AlCu$_2$Ga$_5$Gd$_2$ (#38) was studied in PET-OMat-S (machine-learned potential), where its ΔH$_f$ equals -0.48 eV atom⁻¹. Within RPA@r²SCAN, CaO$_6$SeTi (#149) is found to have a ΔH$_f$ of -2.19 eV atom⁻¹. Sc2Ta2BC2 (P1) was studied in SevenNet-0 (machine-learned potential), where its ΔH$_f$ equals -0.54 eV atom⁻¹. Within DFT (LDA), Ge$_5$S$_3$Te$_2$ (#71) is found to have a ΔH$_f$ of -0.17 eV atom⁻¹. Mo3Co2Cu3 (R32) was studied in optB88-vdW (remark: doubtful: it includes the strain energy of another functional's geometry), where its ΔH$_f$ equals 0.33 eV atom⁻¹. Within DFT (PBEsol), RbVS2 (R-3m) is found to have a ΔH$_f$ of -1.01 eV atom⁻¹. Within N12, Ag$_2$BiNi$_6$SbSn$_4$ (#1) (remark: doubtful: it includes the strain energy of another functional's geometry) is found to have a ΔH$_f$ of -0.22 eV atom⁻¹. Within DFT (LDA), CrCuP$_2$Se$_6$ (#5) (remark: doubtful: it includes the strain energy of another functional's geometry) is found to have a ΔH$_f$ of -0.15 eV atom⁻¹. Cs2GeClBr3 (Immm) was studied in PET-OMAD-S (machine-learned potential), where its ΔH$_f$ equals -1.47 eV atom⁻¹. Within DFT (r2SCAN), NbPd$_3$Pt$_5$ (#44) is found to have a ΔH$_f$ of -0.40 eV atom⁻¹. Within rev-vdW-DF2, Tl2Al2Se3Te (Pm) is found to have a ΔH$_f$ of -0.44 eV atom⁻¹. La2MgN3 (Immm) was studied in DFT (r2SCAN), where its ΔH$_f$ equals -1.02 eV atom⁻¹. CdMg$_2$Ti (#123) was studied in hybrid DFT (HSE06), where its ΔH$_f$ equals 0.09 eV atom⁻¹. Nb4Se3S5 (Cm) (Cm order with 50% unlike pairs) was studied in DFT (r2SCAN) (remark: doubtful: it includes the strain energy of another functional's geometry), where its ΔH$_f$ equals -1.10 eV atom⁻¹. Within DFT (r2SCAN), Sb2STe2 (Cm) (remark: doubtful: it includes the strain energy of another functional's geometry) is found to have a ΔH$_f$ of -0.12 eV atom⁻¹. Within DFT (PBEsol), As$_3$GaIn$_5$Sb$_3$ (#156) is found to have a ΔH$_f$ of -0.10 eV atom⁻¹. Within vdW-DF-C09, Sc5RhPd4 (P4/mmm) (remark: doubtful: it includes the strain energy of another functional's geometry) is found to have a ΔH$_f$ of -0.96 eV atom⁻¹. Ti2Rh4Ni2B (I4/mmm) was studied in DFT (LDA) (remark: doubtful: it includes the strain energy of another functional's geometry), where its ΔH$_f$ equals -0.65 eV atom⁻¹. AlGa$_3$In$_2$Zn$_2$ (#71) was studied in r²SCAN+SOC, where its ΔH$_f$ equals 0.15 eV atom⁻¹. Fe$_9$O$_{10}$ (#2) was studied in DFT (PBEsol) (remark: not the ground state), where its ΔH$_f$ equals -0.96 eV atom⁻¹. AlInSe$_3$ (#36) was studied in PET-OMAD-S+D3(BJ) (machine-learned potential), where its ΔH$_f$ equals -0.61 eV atom⁻¹. cubic MoC (Fm-3m) was studied in vdW-DF-cx, where its ΔH$_f$ equals 0.06 eV atom⁻¹. In experiments on MoC (phase not stated), the formation enthalpy is -2 kcal/mol (298 K). Within rVV10, HfTe$_4$Ti (#2) is found to have a ΔH$_f$ of -0.69 eV atom⁻¹. As$_3$In$_7$P$_3$Sb (#44) was studied in DFT (r2SCAN), where its ΔH$_f$ equals -0.34 eV atom⁻¹. Pb$_2$Pd$_2$U (#139) was studied in MACE-MPA-0 (machine-learned potential) (remark: doubtful: it relaxed to a cell whose proportions differ from the given one's by over 8%), where its ΔH$_f$ equals 0.01 eV atom⁻¹. Within DFT (PBEsol), Cd$_5$MgSTe$_5$ (#8) is found to have a ΔH$_f$ of -0.38 eV atom⁻¹. C$_4$H$_5$BrIN$_3$ (#2) was studied in PET-MAD-S 1.6+D3(BJ) (machine-learned potential), where its ΔH$_f$ equals -0.17 eV atom⁻¹. Within DFT (PBEsol), Pt$_5$SiZn (#123) is found to have a ΔH$_f$ of -0.48 eV atom⁻¹. Within hybrid DFT (HSE06), Hg$_7$Se$_6$Te (#160) (remark: doubtful: it includes the strain energy of another functional's geometry) is found to have a ΔH$_f$ of -0.30 eV atom⁻¹. Within PET-OMat-S (machine-learned potential), AlLa$_2$ScSe$_6$ (#225) is found to have a ΔH$_f$ of -1.34 eV atom⁻¹. B4N2PAs (P3m1) was studied in hybrid DFT (HSE06) (remark: doubtful: it includes the strain energy of another functional's geometry), where its ΔH$_f$ equals -0.08 eV atom⁻¹. Sb6S2Te7 (C2/m) was studied in MACE-MPA-0+D3(BJ) (machine-learned potential), where its ΔH$_f$ equals -0.17 eV atom⁻¹.